Simulation summary

Formula; Symmetry; Case; Theory; Remark; Result
copper (Cu); Fm-3m; O_i–O_i defect pair, 108-site supercell, 4.30 Å apart, sharing no host neighbours, each O beside 6 Cu; PBEsol on rescaled r²SCAN geometries; not checked against measurements; E_bind (> 0 attractive, < 0 repulsive) 0.027 eV
Al; Fm-3m; Ru-F pair (Ru on Al's site and F off-centre on a vacant Al site), 108-site supercell, 4.35 Å apart, on lattice sites 2.82 Å apart, sharing no host neighbours, F beside 3 Al; r2SCAN meta-GGA; "this method missed its lab check on indium's pairs in Cu and Ag; may include binding to the vacancy beside F; may not be converged with the k-mesh"; E_bind (> 0 attractive, < 0 repulsive) -0.030 eV
lone In adatom on a suspended h-BN sheet, one layer thick, with a tetravacancy of one N and its three neighbours, its 6 edge atoms each saturated with one H; -; -; RPBE on r²SCAN+rVV10 geometries; the same calculation in r2SCAN+rVV10 missed its lab check; "binding energy at the most stable site, relative to the free atom (positive = bound) -0.06 eV; saddle-point energy for passing through, measured from the free-atom limit 1.91 eV; energy at the global minimum site vs. adatom on the pristine sheet -0.04 eV; transition-state energy of through-layer migration, adatom on the pristine layer as reference 1.81 eV"
one Ti atom on free-standing monolayer 1H-WS2 with O in place of one S of the upper face; -; -; HSE06+rVV10 on r²SCAN+rVV10 geometries; the same calculation in r2SCAN+rVV10 missed its lab check; "binding energy at the most stable site, relative to the free atom (positive = bound) 2.70 eV; saddle-point energy for passing through, measured from the free-atom limit 0.59 eV; energy at the global minimum site vs. adatom on the pristine sheet -1.05 eV; transition-state energy of through-layer migration, adatom on the pristine layer as reference 2.24 eV"
molybdenum (Mo); Im-3m; Al_Mo–F_Mo pair (with F off-center), 108-site supercell, 1.99 Å apart, on lattice sites 2.73 Å apart, sharing 1 host neighbour, F beside 3 Mo; PBEsol on rescaled r²SCAN geometries; "the same calculation in r2SCAN missed its lab check on indium's pairs in Cu and Ag; may include binding to the vacancy beside F; may not be converged with the k-mesh"; E_bind (> 0 attractive, < 0 repulsive) 0.222 eV
lone W atom on a free-standing 1H-MoS2 sheet, one layer thick, with Re substituting for one Mo; -; -; r²SCAN+rVV10; "this method missed its lab check; a lower state that displaces an atom of the sheet isn't counted"; "binding energy at the most stable site, relative to the free atom (positive = bound) 4.63 eV; energy at the most stable site relative to bulk W 3.73 eV; energy at the global minimum site vs. adatom on the pristine sheet -2.70 eV"
one W atom on free-standing graphene with a N-substituted C monovacancy (3 N atoms replacing the rim atoms); -; -; RPBE on r²SCAN+rVV10 geometries; "the same calculation in r2SCAN+rVV10 missed its lab check; a lower state that displaces an atom of the sheet isn't counted"; "binding energy at the most stable site, relative to the free atom (positive = bound) 5.33 eV; energy at the global minimum site vs. adatom on the pristine sheet -5.27 eV"
one Cd adatom on free-standing graphene with a ring vacancy, i.e. six atoms of one hexagon missing; -; -; rev-vdW-DF2 on r²SCAN+rVV10 geometries; the same calculation in r2SCAN+rVV10 missed its lab check; "binding energy at the most stable site, relative to the free atom (positive = bound) 3.45 eV; energy at the global minimum site vs. adatom on the pristine sheet -3.31 eV"
lone sodium atom on a free-standing one-layer 1H-MoS2 membrane with a small pore of two neighbouring missing S columns; -; -; r²SCAN+rVV10; "this method missed its lab check; a lower state that displaces an atom of the sheet isn't counted"; "binding energy at the most stable site, relative to the free atom (positive = bound) 2.79 eV; energy at the most stable site relative to bulk Na -1.66 eV; energy at the global minimum site vs. adatom on the pristine sheet -1.30 eV"
h-BN monolayer, free-standing, with a 21.8° tilt grain boundary of 5- and 7-membered rings with like-atom N-N bonds, and one Ti atom; -; -; r²SCAN+rVV10; this method missed its lab check; "binding energy at the most stable site, relative to the free atom (positive = bound) 3.42 eV; energy at the most stable site relative to bulk Ti 1.45 eV; energy at the global minimum site vs. adatom on the pristine sheet -2.59 eV"
one Bi atom on a free-standing 1H-WSe2 sheet with an O impurity on one Se site of the upper surface; -; -; HSE06+rVV10 on r²SCAN+rVV10 geometries; the same calculation in r2SCAN+rVV10 missed its lab check; "binding energy at the most stable site, relative to the free atom (positive = bound) 0.50 eV; saddle-point energy for passing through, measured from the free-atom limit 5.27 eV; energy at the global minimum site vs. adatom on the pristine sheet -0.15 eV; transition-state energy of through-layer migration, adatom on the pristine layer as reference 5.61 eV"
one Sn atom on a perfect, vacancy-free 1T-PtSe2 ML sheet (freestanding); -; -; rev-vdW-DF2 on r²SCAN+rVV10 geometries; "the same calculation in r2SCAN+rVV10 missed its lab check; may not be converged"; "binding energy at the most stable site, relative to the free atom (positive = bound) 2.15 eV; saddle-point energy for passing through, measured from the free-atom limit -0.16 eV"
single Ni atom on free-standing ML 1T-ZrS2 with a top-bottom S vacancy pair at the shortest possible separation; -; -; r²SCAN+rVV10; "this method missed its lab check; the empty opening is metastable"; "binding energy at the most stable site, relative to the free atom (positive = bound) 5.07 eV; saddle-point energy for passing through, measured from the free-atom limit -3.48 eV; energy at the most stable site relative to bulk Ni -0.22 eV; energy of the penetration transition state referenced to bulk Ni 1.37 eV; energy at the global minimum site vs. adatom on the pristine sheet -0.56 eV; transition-state energy of through-layer migration, adatom on the pristine layer as reference 1.03 eV"
elemental ruthenium (Ru); P6_3/mmc; substitutional Al-Al pair on Ru sites, 96-site supercell, 4.36 Å apart, on lattice sites 4.27 Å apart, sharing 3 host neighbours; PBEsol on rescaled r²SCAN geometries; "the same calculation in r2SCAN missed its lab check on indium's pairs in Cu and Ag; the interaction reaches far, so further shells and periodic images may matter"; E_bind (> 0 attractive, < 0 repulsive) -0.357 eV
single Y atom on free-standing 1H-MoS2 monolayer with a double O_S substitution at one S column; -; -; r²SCAN+rVV10; this method missed its lab check; "binding energy at the most stable site, relative to the free atom (positive = bound) 3.89 eV; saddle-point energy for passing through, measured from the free-atom limit 0.26 eV; energy at the most stable site relative to bulk Y 0.44 eV; energy of the penetration transition state referenced to bulk Y 4.60 eV; energy at the global minimum site vs. adatom on the pristine sheet -1.25 eV; transition-state energy of through-layer migration, adatom on the pristine layer as reference 2.90 eV"
one Mg atom on freestanding single-layer h-BN with an isolated B monovacancy; -; -; HSE06+rVV10 on r²SCAN+rVV10 geometries; the same calculation in r2SCAN+rVV10 missed its lab check; "binding energy at the most stable site, relative to the free atom (positive = bound) 6.00 eV; saddle-point energy for passing through, measured from the free-atom limit -4.65 eV; energy at the global minimum site vs. adatom on the pristine sheet -5.84 eV; transition-state energy of through-layer migration, adatom on the pristine layer as reference -4.49 eV"
one Sn atom on defect-free freestanding single-layer 1H-MoTe2; -; -; rev-vdW-DF2 on r²SCAN+rVV10 geometries; "the same calculation in r2SCAN+rVV10 missed its lab check; a lower state that displaces an atom of the sheet isn't counted"; binding energy at the most stable site, relative to the free atom (positive = bound) 1.17 eV
one V atom on free-standing pristine monolayer 1T-SnS2; -; -; RPBE on r²SCAN+rVV10 geometries; the same calculation in r2SCAN+rVV10 missed its lab check; "binding energy at the most stable site, relative to the free atom (positive = bound) 6.23 eV; saddle-point energy for passing through, measured from the free-atom limit -2.27 eV"
one Cd atom on free-standing monolayer h-BN with a four-atom hole (one N and its three neighbours) whose 6 rim atoms each carry one H; -; -; r²SCAN+rVV10; this method missed its lab check; "binding energy at the most stable site, relative to the free atom (positive = bound) 0.23 eV; saddle-point energy for passing through, measured from the free-atom limit 1.95 eV; energy at the most stable site relative to bulk Cd 1.10 eV; energy of the penetration transition state referenced to bulk Cd 3.27 eV; energy at the global minimum site vs. adatom on the pristine sheet -0.06 eV; transition-state energy of through-layer migration, adatom on the pristine layer as reference 2.12 eV"
Rh/1T-TiS2 monolayer with one upper-face S monovacancy (one Rh atom, no substrate); -; -; rev-vdW-DF2 on r²SCAN+rVV10 geometries; the same calculation in r2SCAN+rVV10 missed its lab check; "binding energy at the most stable site, relative to the free atom (positive = bound) 5.35 eV; saddle-point energy for passing through, measured from the free-atom limit -4.00 eV; energy at the global minimum site vs. adatom on the pristine sheet -0.22 eV; transition-state energy of through-layer migration, adatom on the pristine layer as reference 1.13 eV"
one Y atom on a perfect, vacancy-free 1T-SnS2 ML sheet (freestanding); -; -; HSE06+rVV10 on r²SCAN+rVV10 geometries; "the same calculation in r2SCAN+rVV10 missed its lab check; may not be converged"; binding energy at the most stable site, relative to the free atom (positive = bound) 7.76 eV
one Cs atom on free-standing pristine monolayer 1T-PtSe2; -; -; RPBE on r²SCAN+rVV10 geometries; the same calculation in r2SCAN+rVV10 missed its lab check; binding energy at the most stable site, relative to the free atom (positive = bound) 1.55 eV
one V atom on free-standing monolayer 1H-MoS2 with two S vacancies, one in each face and as close as they can be; -; -; HSE06+rVV10 on r²SCAN+rVV10 geometries; the same calculation in r2SCAN+rVV10 missed its lab check; "binding energy at the most stable site, relative to the free atom (positive = bound) 3.75 eV; saddle-point energy for passing through, measured from the free-atom limit -0.73 eV; energy at the global minimum site vs. adatom on the pristine sheet -1.74 eV; transition-state energy of through-layer migration, adatom on the pristine layer as reference 1.28 eV"
one Ca atom on free-standing monolayer 1H-MoSe2 with one Se vacancy in the upper face; -; -; r²SCAN+rVV10; this method missed its lab check; "binding energy at the most stable site, relative to the free atom (positive = bound) 4.05 eV; saddle-point energy for passing through, measured from the free-atom limit 1.61 eV; energy at the most stable site relative to bulk Ca -1.82 eV; energy of the penetration transition state referenced to bulk Ca 3.84 eV"
In adatom on free-standing 1L 1H-WSe2 with one V_W point defect; -; -; r²SCAN+rVV10; this method missed its lab check; "binding energy at the most stable site, relative to the free atom (positive = bound) 4.36 eV; saddle-point energy for passing through, measured from the free-atom limit -2.51 eV; energy at the most stable site relative to bulk In -1.71 eV; energy of the penetration transition state referenced to bulk In 0.13 eV; energy at the global minimum site vs. adatom on the pristine sheet -3.53 eV; transition-state energy of through-layer migration, adatom on the pristine layer as reference -1.69 eV"
single Re atom on free-standing graphene with an N-doped divacancy (4 rim C atoms replaced by N); -; -; rev-vdW-DF2 on r²SCAN+rVV10 geometries; "the same calculation in r2SCAN+rVV10 missed its lab check; a second code binds it more weakly"; "binding energy at the most stable site, relative to the free atom (positive = bound) 6.92 eV; saddle-point energy for passing through, measured from the free-atom limit -6.83 eV"
single Ag atom on unsupported graphene with one V_C point defect; -; -; RPBE on r²SCAN+rVV10 geometries; the same calculation in r2SCAN+rVV10 missed its lab check; "binding energy at the most stable site, relative to the free atom (positive = bound) 1.08 eV; saddle-point energy for passing through, measured from the free-atom limit 1.96 eV; energy at the global minimum site vs. adatom on the pristine sheet -1.33 eV; transition-state energy of through-layer migration, adatom on the pristine layer as reference 1.72 eV"
Ti adatom on a free-standing 1H-MoS2 monolayer with a nearest-neighbour S divacancy in the top layer; -; -; HSE06+rVV10 on r²SCAN+rVV10 geometries; the same calculation in r2SCAN+rVV10 missed its lab check; "binding energy at the most stable site, relative to the free atom (positive = bound) 5.35 eV; saddle-point energy for passing through, measured from the free-atom limit -2.10 eV; energy at the global minimum site vs. adatom on the pristine sheet -3.13 eV; transition-state energy of through-layer migration, adatom on the pristine layer as reference 0.12 eV"
NiSi; Pnma; Pt-Pt pair (Pt on Ni's site), MnP type structure, 96-site supercell, 3.88 Å apart, on lattice sites 3.85 Å apart, sharing 2 host neighbours; r2SCAN meta-GGA; not checked against measurements; E_bind (> 0 attractive, < 0 repulsive) -0.017 eV
single K atom on free-standing graphene with an N-doped divacancy (4 rim C atoms replaced by N); -; -; RPBE on r²SCAN+rVV10 geometries; the same calculation in r2SCAN+rVV10 missed its lab check; "binding energy at the most stable site, relative to the free atom (positive = bound) 2.63 eV; saddle-point energy for passing through, measured from the free-atom limit 1.45 eV; energy at the global minimum site vs. adatom on the pristine sheet -1.75 eV; transition-state energy of through-layer migration, adatom on the pristine layer as reference 2.34 eV"
one Ru adatom on free-standing monolayer h-BN with a tetravacancy (one N and its three neighbours removed) with O substituted at all 6 rim sites; -; -; rev-vdW-DF2 on r²SCAN+rVV10 geometries; the same calculation in r2SCAN+rVV10 missed its lab check; "binding energy at the most stable site, relative to the free atom (positive = bound) 0.95 eV; energy at the global minimum site vs. adatom on the pristine sheet 0.20 eV"
free-standing h-BN monolayer with one six-membered ring removed, plus one Zr adatom; -; -; RPBE on r²SCAN+rVV10 geometries; the same calculation in r2SCAN+rVV10 missed its lab check; "binding energy at the most stable site, relative to the free atom (positive = bound) 7.63 eV; energy at the global minimum site vs. adatom on the pristine sheet -7.16 eV"